DFT results

| formula | space group | case | functional | E$_{vac}$ − E$_{CBM}$ [eV] |
|---|---|---|---|---|
| strontium dichloride (010) | Pnnm | t$_{film}$ = 6.6 Å | r2SCAN+D3(BJ) | 1.99 |